DFT results

LAK on r²SCAN geometries run on amorphous InGaZnO4 (cooled at 270 K/ps), Zn atom (bonded to 4 O; 3.19 Å from the defect) (the lower in coupling of 2 such) at an O vacancy holding two H (charge +2; as one H on metal and a hydroxyl; the missing O was bonded to 3 Zn; nearest metals Zn at 1.8 Å, Zn at 2.2 Å, Zn at 2.5 Å, Zn at 3.2 Å and In at 3.7 Å) (remark: such values missed their lab check; a learned potential made the glass) finished: C_Q (e²qQ/h) of ⁶⁷Zn = 17.0 MHz